Simulation summary

Compound & Symmetry & Case & Theory & Result \\
\hline
Lu$_{10}$CuAu & I4/mmm & under uniaxial strain of +2.4% in the [001] direction & r2SCAN+SOC & electronic density of states near the Fermi level (within about 0.4 eV) 1.181 states/eV per atom; E$_{strained}$ − E$_{unstrained}$ 3.345 meV/atom; uniaxial normal stress (compression negative) 1.566 GPa \\
1T-NbS2 & P-3m1 & - & r2SCAN+D3(BJ) & electronic density of states near the Fermi level (within about 0.4 eV) 0.517 states/eV per atom; max. Γ phonon freq. (computed cell) 402.7 cm-1 \\
Zr$_3$CuAu$_5$Al$_3$ & Imm2 & - & hybrid DFT (HSE06) & electronic density of states near the Fermi level (within about 0.4 eV) 0.234 states/eV per atom \\
Sc$_2$BiS & C2/m & - & hybrid DFT (HSE06) & electronic density of states near the Fermi level (within about 0.4 eV) 0.393 states/eV per atom \\
Pt$_2$Pd$_2$Zn & C2/m & - & DFT (r2SCAN) & electronic density of states near the Fermi level (within about 0.4 eV) 0.912 states/eV per atom \\
Sn3PbS8 & P422 & - & hybrid DFT (HSE06) & electronic density of states near the Fermi level (within about 0.4 eV) 0.025 states/eV per atom \\
face-centered cubic Pd & - & - & hybrid DFT (HSE06) & electronic density of states near the Fermi level (within about 0.4 eV) 1.406 states/eV per atom \\
HfZr2Se3Te3 & P31m & - & vdW-DF3-opt1 & electronic density of states near the Fermi level (within about 0.4 eV) 0.280 states/eV per atom; energy of mixing ΔE$_{mix}$ (reference states: ZrSeTe and HfSeTe, both in space group P3m1) -0.085 meV/atom \\